[LMBJ] orthorhombic BaCaMg₄P₄ (Cmme): average electron effective mass = 0.35 m_e
[DFT-PBEsol] orthorhombic BaSrAl₂F₁₀ (Imm2) (remark: doubtful: it relaxed to a cell whose proportions differ from the given one's by over 8%): average electron effective mass = 0.55 m_e